DFT results

DFT-PBEsol predicts that tetragonal La2MgNi2 [P4/mbm, #127] (crystal structure from r2SCAN) has a ballistic-limit conductance per cross-sectional area, current crossing the (001) plane of 0.464 ×10¹⁵ S/m², a ballistic-limit conductance per cross-sectional area, current crossing the (100) plane of 0.392 ×10¹⁵ S/m², a ballistic-limit conductance per cross-sectional area, current crossing the (110) plane of 0.383 ×10¹⁵ S/m², a ballistic-limit conductance per cross-sectional area, current crossing the (101) plane of 0.467 ×10¹⁵ S/m² and a ballistic-limit conductance per cross-sectional area, current crossing the (111) plane of 0.459 ×10¹⁵ S/m².
transition-state theory on r2SCAN+rVV10 gives the reaction Mo(cht)(CO)3 → C10H7MoO3* + H* (by C-H scission, on the surface's metal atoms; Mo(cht)(CO)3 = tricarbonyl(cycloheptatriene)molybdenum) on bare TiN(100) slab (lateral cell area 1.16 nm², under 10 Pa of gas) (remark: this method missed its lab check on sticking probabilities; assumes that the H is carried off; the adsorbed molecule has a nearly broken bond; with estimated vibrations) a log10 of the net turnover frequency in s⁻¹ at 150 °C, neglecting competing reactions of -6.0, a log10 of the net turnover frequency in s⁻¹ at 250 °C, neglecting competing reactions of -2.5, a log10 of the net turnover frequency in s⁻¹ at 350 °C, neglecting competing reactions of -0.1 and a log10 of the net turnover frequency in s⁻¹ at 450 °C, neglecting competing reactions of 1.5.
LAK + Boltzmann transport with a constant mean free path gives YCu4Al8 [I4/mmm] (r2SCAN structure) (remark: the same calculation in r2SCAN missed its lab check; a component's sign depends on the scattering that is assumed) an ordinary low-field Hall coefficient R_H for B ∥ a at 295 K (negative for electrons) of 1.64 ×10⁻¹⁰ m³/C, an ordinary Hall coefficient R_0 in the low-field limit (T = 295 K, H ∥ c, negative for electrons) of -2.50 ×10⁻¹⁰ m³/C and an orientationally averaged weak-field ordinary Hall coefficient at 295 K of 0.261 ×10⁻¹⁰ m³/C.
r2SCAN+rVV10 predicts that a free-standing (101) film of 8 cation layers cut from polar orthorhombic (Pca21) HfO2 (polar axis c, with 4 H2O taken up on each face and 1 × (H⁺ taken off on the positive face and H⁺ added on the negative face) per 36 Å² cell) (remark: not checked against measurements; some molecules are loosely bound and turn easily; sensitive to the arrangement of H; the k-mesh can miss a band edge) has an E_ea relative to the bulk conduction-band edge (positively polarised face) of 1.60 eV and an electron affinity E_vac − E_C (bulk E_C, surface with negative bound polarization charge) of 0.00 eV.
r2SCAN+rVV10 gives the 12-cation-layer free-standing (100) slab of NaCl-type MgO (Fm-3m) (nothing adsorbed on either face) (remark: not checked against measurements; the k-mesh can miss a band edge) an E_vac − E_CBM(bulk) averaged over both faces of -0.30 eV.
optB88-vdW//rev-vdW-DF2 gives CH3C(CH2)CH3(ads) → CH3C(CH)CH3(ads) + H(ads) on hexagonal MoSi2(10-11) (Si termination) (remark: the same calculation in rev-vdW-DF2 missed its lab check) a transition-state energy relative to the adsorbed reactant of 0.76 eV and an apparent activation energy relative to the gas-phase reactant of -0.55 eV.
LAK on r2SCAN geometries predicts that a Ga atom (with a share of the trapped electrons; neighbours O at 1.91, 1.93 and 2.10 Å; nearest metal Ga at 2.48 Å; 3.69 Å from the defect) at interstitial H (charge -1; as a hydroxyl; nearest metals Ga at 2.4 Å, Ga at 2.7 Å, Ga at 3.6 Å, Ga at 3.7 Å and Ga at 3.7 Å) in amorphous Ga2O3 (remark: such values missed their lab check; a learned potential made the glass; metals trap two of the electrons, and in HSE06 such forms are almost never as stable as charge +1) has a ⁷¹Ga quadrupolar coupling constant C_Q of -37.2 MHz and an asymmetry parameter η of the electric field gradient tensor of 0.43.
DFT-PBEsol predicts that a (001) superlattice of rock-salt SrO and BaO (3 and 1 cation planes in turn, stress-free, space group P4/mmm, pseudocubic axes a ≤ b, single domain at 0 K and fixed strain) (remark: not checked against measurements) has an out-of-plane dielectric constant between fields of ±1 MV/cm of 62.4, a dielectric polarisation induced along the layer normal by a 1 MV cm⁻¹ field of 5.44 μC/cm2 and an energy-storage density W at E = 1 MV/cm (E ⊥ layers) of 2.23 J/cm³.
rev-vdW-DF2//r2SCAN+rVV10 gives the etch step (*Ge)2(*SiH)GeH + HF(g) → (*Ge)(*SiH)GeHF + *GeH (HF breaking the Ge-Ge back bond) on Si0.5Ge0.5(100) (2×1) reconstruction with one H on each atom of the dimers (1.22 nm² slab cell) (remark: not checked against measurements; one random arrangement of the alloy) an E_ads before reaction (negative = bound) of -0.18 eV and a reaction energy relative to the separated reactants of 0.34 eV.
DFT (r2SCAN) predicts that hexagonal ZnO (zinc oxide) [P63mc, #186] (WZ, [0001] tension, other σ_ij = 0) (remark: this method missed its lab check) has an ideal tensile strength (ITS, first local maximum in true stress) of 28.0 GPa and a normalised ideal strength σ_id/E of 0.192.
rev-vdW-DF2//r2SCAN+rVV10 gives GeH4 adsorbed on α-cristobalite SiO2(101) with 4.9 single silanols per nm² (coverage 0.61 per nm², intact) (remark: the same calculation in r2SCAN+rVV10 missed its lab check) an E_ads (negative for stable adsorption) of -0.19 eV.
LAK with a full core hole on r2SCAN geometries predicts that an O atom (of a hydroxyl; neighbours In at 2.14 Å (which has 5 O), In at 2.20 Å (6 O), Zn at 2.47 Å (5 O); H at 0.994 Å; 0.99 Å from the defect) at interstitial H (charge +1; as a hydroxyl; nearest metals In at 2.5 Å, In at 2.7 Å, In at 2.7 Å, Zn at 2.8 Å and Zn at 3.0 Å) in a-In–Ga–Zn–O with cation ratio In:Ga:Zn = 5:1:6 (1 eV smearing, energy calibration from the experimental ZnO peak position) (remark: such values missed their lab check; a learned potential made the glass) has an E_onset (O K-edge, σ = 0.25 Mb) of 532.85 eV, an O K-edge XAS intensity-weighted average energy (IWAE, 528–548 eV) of 539.42 eV, an oxygen K-edge absorption peak energy (1st of 4 peaks) of 534.3 eV, an O K-edge photoabsorption peak location (no. 2 of 4) of 536.3 eV, an energy of the 3rd of 4 absorption maxima at the oxygen K edge of 538.6 eV and a location of the 4th of 4 maxima in the O K-edge absorption cross-section of 540.4 eV.
HISS gives a substitutional H on an O site in amorphous indium zinc oxide (In/Zn = 2/1) (averaged across sites) (remark: a learned potential made the glass; not checked against measurements) a ΔE_fill per H from H2 gas, empty vacancy q = 0, filled vacancy q = +1, E_F at CBM (negative = energetically favourable) of -0.50 eV and a ΔE_fill per H from H2 gas, empty vacancy q = +2, filled vacancy q = +1, E_F at CBM (negative = energetically favourable) of -0.31 eV.
DFT-PBEsol predicts that Y on Al's site next to a vacancy of Al in α-Al2O3 [R-3c] (in the lowest form on its migration path) (remark: a rival form or path lies close; not checked against measurements) has a lowest principal value of the elastic dipole tensor for q = -3, E_F = E_VBM (positive = expansive) of 3.1 eV, an intermediate principal component of the defect elastic dipole in charge state -3, Fermi energy at the valence-band maximum, positive for a defect that expands the host of 38.2 eV and a P_max(q = -3, E_F = E_VBM), largest eigenvalue of the elastic dipole tensor (positive = expansion) of 38.2 eV.
ωB97X-D3(BJ) predicts that gaseous AlMe2(NH2)⁻ (doublet, anion of: amidodimethylaluminium) (remark: more diffuse functions might bind the anion more; the ion is at best metastable) has an energy of zero-point vibrations of 2.585 eV.
RPBE//rev-vdW-DF2 gives the reaction SiClI2* → SiClI* + I* on Si-terminated Mo3Si(110) a transition-state energy relative to the adsorbed reactant of 0.21 eV.
PBEsol + Landauer transport predicts that Co at the (10-11)[1-210] symmetric tilt boundary in hexagonal close-packed Ru (substitutional at Ru site, 1.52 solute atoms/nm²) (remark: the same calculation in r2SCAN missed its lab check on pure metals' clean boundaries; the functionals differ widely on the added resistance; what a magnetic solute adds depends strongly on the functional; the functionals differ on the solute's moment; may not be converged; its magnetic state is unsure) has an impurity-induced excess boundary resistance (resistance × area) of 0.020 fΩ m², an area-normalized resistance of 0.304 fΩ m², a mean electron reflectivity of 32.9 % and a ballistic Landauer conductance per unit area of 1.084 ×10¹⁵ S/m².
DFT (LDA) gives a stack of α-In2Se3 (fourfold side down), α-In2Se3 (fourfold side up) and α-In2Se3 (fourfold side down) (bottom to top) in AbBcA BcAaB AbBcA stacking (site order: bottom to top, uppercase = anion) (remark: not checked against measurements) an a (fixed at the monolayer value) of 3.982 angstrom, an out-of-plane potential difference (top minus bottom, in vacuum) of -1268.7 mV and a perpendicular 2D polarization P_⊥ (positive from bottom to top) of -11.233 pC/m.
harmonic transition-state theory on optB88-vdW//rev-vdW-DF2 gives the dissociation of adsorbed HCOO into adsorbed CO2 and H on Ni(111) (remark: the same calculation in rev-vdW-DF2 missed its lab check on barriers) a log10 of the forward rate coefficient in s⁻¹ at 200 °C of 2.9, a log10 of the forward rate coefficient in s⁻¹ at 300 °C of 4.7, a log10 of the forward rate coefficient in s⁻¹ at 400 °C of 6.0 and a log10 of the reverse rate constant in s⁻¹ at 300 °C, per site at unit coverages of 3.4.
DFT-PBEsol gives interstitial N at the coincidence interface of RuAl(110) with N-terminated TiN(111) (one solute atom per 1.64 nm², matched at 13:21 surface cells, rotated by 11.3°, TiN strained by 1.7% and -1.2%) (remark: not checked against measurements; an idealized interface, with no sites tried inside the TiN) an energy of the solute at its most stable segregation site minus that at an interstitial site in bulk RuAl of -0.25 eV.
optB88-vdW//rev-vdW-DF2 gives Co(0001) with adsorbed cyclo-CH2CH2CH2CH2CHCH (remark: the same calculation in rev-vdW-DF2 missed its lab check) an adsorption energy (negative values indicate binding) of -0.99 eV and a formation energy w.r.t. CH4(g) + H2(g) of 4.23 eV.
PBEsol (partly with r2SCAN force constants) + T-matrix and Boltzmann transport predicts that La on C's site in 3C-SiC [F-43m] (charge +3, La relaxed off the site, no free-carrier scattering, 1e20 defects/cm³) (remark: the same calculation in r2SCAN missed its lab check on dopants that give free carriers; the defect's scattering is probably a little low; from a small supercell, whose images affect the defect strongly) has a mean phonon-defect scattering rate τ⁻¹ at 2 THz from the force-constant perturbation V_K alone of 0.61 ns⁻¹, a mean phonon-defect scattering rate τ⁻¹ at 3 THz from the force-constant perturbation V_K alone of 4.6 ns⁻¹, a mean phonon-defect scattering rate τ⁻¹ at 4 THz from the force-constant perturbation V_K alone of 39 ns⁻¹, a mean phonon-defect scattering rate τ⁻¹ at 6 THz from the force-constant perturbation V_K alone of 170 ns⁻¹, a mean phonon-defect scattering rate τ⁻¹ at 8 THz from the force-constant perturbation V_K alone of 210 ns⁻¹ and a mean phonon-defect scattering rate τ⁻¹ at 12 THz from the force-constant perturbation V_K alone of 210 ns⁻¹.
harmonic transition-state theory on optB88-vdW//rev-vdW-DF2 predicts that the ring-opening step cyclo[CCH(O)CHCCHCH]* -> CHCCHCHCCHO* on the W(110) surface (remark: the same calculation in rev-vdW-DF2 missed its lab check on barriers) has a log10 of the forward rate coefficient in s⁻¹ at 200 °C of 10.7, a log10 of the forward rate coefficient in s⁻¹ at 300 °C of 11.2, a log10 of the forward rate coefficient in s⁻¹ at 400 °C of 11.6 and a 300 °C reverse rate constant, log10(k/s⁻¹) of -4.6.
HSE06 on r2SCAN geometries predicts that an O atom (neighbours Ga at 1.83 Å (which has 3 O), In at 2.35 Å (7 O), In at 2.38 Å (7 O), In at 2.45 Å (6 O); 2.94 Å from the defect) at an O vacancy (charge +1; the missing O was bonded to 1 In and 2 Ga; nearest metals Ga at 1.7 Å, Ga at 1.8 Å, In at 2.5 Å, In at 3.5 Å and In at 3.8 Å) in amorphous In-Ga-O with In:Ga = 1:1 (remark: a learned potential made the glass; this form is never the stable one in HSE06) has a s contribution to the local spin moment in the PAW sphere of 0.005 electrons and a l = 1 projected spin population in the atom's PAW augmentation sphere of 0.112 electrons.
LAK on r2SCAN+rVV10 geometries gives N-substituted 2H-MoSe2 (P63/mmc, 6.25% of the Se sublattice, 2.0×10²¹ dopants/cm³) (non-SOC calculation, bulk layered phase, ordered array of charge-neutral dopants, undoped lattice constants from r2SCAN+rVV10) (remark: not checked against measurements; its carriers are neither clearly free nor bound; the valence band edge is ill-defined) a theoretical in-gap impurity band centroid above the valence band edge of 0.09 eV, a theoretical onset of the in-gap impurity band (VBM set to zero) of -0.33 eV, a theoretical maximum energy of the in-gap impurity band (IB), referenced to E_v of 1.07 eV, an electron occupancy of the impurity band in the bandgap of 50 %, a percentage nitrogen character of the dopant-induced band in the gap of 9 % and a weight of the in-gap impurity band on the neighbors of N of 64 %.
detailed balance with unit sticking on rev-vdW-DF2 predicts that chd adsorbed on Mo/N-terminated β-Mo2N(001) (chd: 1,3-cyclohexadiene) (remark: this method missed its lab check on binding energies) has a log10 of the desorption rate constant in s⁻¹ at 200 °C of -10.7, a log10 of the desorption rate constant in s⁻¹ at 300 °C of -5.6 and a log10 of the desorption rate constant in s⁻¹ at 400 °C of -2.0.
HSE06 (relaxed in HSE06) predicts that interstitial N2 in low-density a-InGaZnO4 (5.24 g/cm³) (E_F = E_CBM, with respect to N2(g)) (remark: a learned potential made the glass; not checked against measurements; without dispersion) has a σ(E_f) across void-adjacent sites for q = 0 of 0.16 eV.
DFT-PBEsol gives La,Y-codoped polar orthorhombic (Pca2_1) Hf0.5Zr0.5O2 with La on 6.25% and Y on 6.25% of the cation sites and compensating vacancies on 3.12% of the O sites (fully relaxed, one Hf14Zr14La2Y2O62 SQS, uniform shift-across (SA) switching path through Pbcm, O passing through the cation planes) (remark: the same calculation in r2SCAN+rVV10 missed its lab check; real films switch at far lower fields) an intrinsic switching field from the maximum slope of the energy path, forward of 17.8 MV/cm and a backward intrinsic coercive field (maximum-slope estimate from the switching path) of 29.3 MV/cm.
optB88-vdW//rev-vdW-DF2 gives SiH3OC(CH3)(CHC(CH3)(O)) adsorbed on Pt(111) (remark: the same calculation in rev-vdW-DF2 missed its lab check on binding energies; a lower, chelated state may have been missed) a free energy of adsorption with harmonic vibrational contributions at 200 °C and 10 Pa of 0.08 eV, a free energy of adsorption with harmonic vibrational contributions at 300 °C and 10 Pa of 0.36 eV and a free energy of adsorption with harmonic vibrational contributions at 400 °C and 10 Pa of 0.64 eV.
r2SCAN+rVV10 predicts that the reaction BCl3 → BCl2* + Cl* (dissociative adsorption) on bare Rh(111) (0.99 nm² cell) (remark: this method missed its lab check on barriers; r2SCAN+rVV10's magnetism here may be an artefact) has an activation energy from the adsorbed state of 0.09 eV, an E_TS relative to separated reactants of -1.65 eV and a reverse activation barrier E_a(rev) of 0.82 eV.
r2SCAN+rVV10 gives polar o-HfO2 with 6.25% of the cations replaced by Fe and 1.56% of the O sites left vacant as compensation (σ = 0, one Hf30Fe2O63 SQS supercell, coherent polarization reversal with polar/spacer layer exchange) (remark: not checked against measurements) an energy of the switched state relative to the initial state, with the dopant sites unchanged of 12.0 meV per formula unit and a c-axis spontaneous polarization, half the polarization change on switching of 50.3 μC/cm2.
DFT (r2SCAN) gives polar orthorhombic (Pca21) ZrO2 with Ti on 3.12% of the cation sites (stress-free, one quasi-random Zr31TiO64 cell, single domain, axis 1 the long one and 3 along the polarization as counted from fluorite) (remark: not checked against measurements) a piezoelectric modulus e33 of -1.77 C m⁻², a piezoelectric modulus e31 of -2.60 C m⁻², a piezoelectric modulus e32 of -2.27 C m⁻², a piezoelectric modulus e15 of -0.44 C m⁻² and a piezoelectric modulus e24 of 0.68 C m⁻².